Computed values

C8H32B6CrO2 (space group P21/c), at 6 GPa / DD-PBE0 (remark: not the ground state; doubtful: the run may have ended in a false, metastable or unconverged electronic or spin state) / calculated E_gap: 4.72 eV